DFT results

SrO₂ [P6̄m2, #187], wavelength: 589
functional: HSE06 with independent particles
absorption coefficient at 589 nm on HSE06's bands: 0 per μm
electronic permittivity by independent particles on HSE06's bands: 2.76
Abbe number on HSE06's bands: 46.7

Zn₂V₂O₇ [P1̄, #2], wavelength: 589
functional: HSE06 with independent particles
absorption coefficient at 589 nm on HSE06's bands: 0 per μm
electronic permittivity by independent particles on HSE06's bands: 4.33
Abbe number on HSE06's bands: 23.9